Simulation summary

We ran r2SCAN+rVV10 on a (103)-oriented Cd₆Te₅S surface (P4̄2₁m, #113) and found that its ionisation energy is 5.62 eV.
When a (110)-oriented La₂B₈O₁₅ surface (P2/c, #13) is calculated with r²SCAN, the ionisation energy is 6.98 eV.